Simulation summary

[transition-state theory on r2SCAN+rVV10] amorphous HfO2 film surface with an areal OH density of 6.7/nm², reaction [C5H7O2]* + MoCl5 → Cl* + [C5H7O2]MoCl4* at a full inhibitor layer of acetylacetone (enol) (bound by Hacac + OH* → C5H7O2* + H2O; 3.3 per nm²), lateral cell area 1.19 nm², under 10 Pa of gas (remark: not checked against measurements; an electron may have moved between the precursor and the surface; one patch of a glass that a learned potential made; the adsorbed precursor is ionized, so this holds only at about one per cell; the product can fall back, so it assumes a further step that takes 1 s; with estimated vibrations): log10 of the net rate per site in s⁻¹ at 250 °C, for this reaction in the absence of competing ones = -13.7, log10 of the net rate per site in s⁻¹ at 400 °C, for this reaction in the absence of competing ones = -13.8, log10 of the net rate per site in s⁻¹ at 550 °C, for this reaction in the absence of competing ones = -13.8
[transition-state theory on optB88-vdW//r2SCAN+rVV10] amorphous SiO2 film surface with an areal OH density of 4.1/nm², reaction O-H* + HfCl4 → O-HfCl3* + HCl at a full inhibitor layer of (dimethylamino)dimethyl(3,3,3-trifluoropropyl)silane (bound by SiMe2(C2H4CF3)(NMe2) + H* → SiC5H10F3* + C2H7N; 2.1 per nm²), lateral cell area 1.45 nm², under 10 Pa of gas (remark: not checked against measurements; one patch of a glass that a learned potential made; the slab has a lower form; with estimated vibrations): Arrhenius E_a of the reaction from the adsorbed state at 250 °C = 0.82 eV, log10 of the surface reaction rate constant relative to the adsorbed state, k in s⁻¹, T = 250 °C = 5.2, lg(k_rev/s⁻¹), T = 250 °C = 11.0, lg of the reactive collision probability at the surface at 250 °C = -5.1
[optB88-vdW//r2SCAN+rVV10] TiN(100) (clean surface), reaction [C2H5O]* + Ru(chd)(CO)3 → [C2H5O]Ru(chd)(CO)2* + CO (Ru(chd)(CO)3 = tricarbonyl(1,3-cyclohexadiene)ruthenium) at a full inhibitor layer of ethanol (bound by EtOH → C2H5O* + ½ H2; 6.7 per nm²), A = 1.78 nm² per cell (remark: not checked against measurements; from a constrained structure, not a true saddle; its electronic state is in doubt): activation barrier from the adsorbed state = 5.79 eV